compound, space group, case, functional, remark, result
CrCo2, I4/mmm, "(110) surface, 10.4 Å film", GGA-PBEsol, doubtful, D(E) averaged from about 0.2 eV below to about 0.2 eV above EF 1.761 states/eV per atom
Ga4P2AsSb, Cm, "(010) surface, 4.0 Å film", HSE06@PBE, -, ionization potential (IP) 5.62 eV
ordered Sn₀.₂₅Si₀.₂₅Ge₀.₅, "Pm, No. 6", "neutral interstitial lithium, 24-atom supercell, elemental reference states", PET-OMAD-S (machine-learned potential), -, formation energy E_f -0.27 eV
lithium-intercalated graphite (C₆Li), -, "boron at the carbon position, x_B = 8.33%", r2SCAN+D3(BJ), -, D(E) averaged from about 0.4 eV below to about 0.4 eV above EF 0.109 states/eV per atom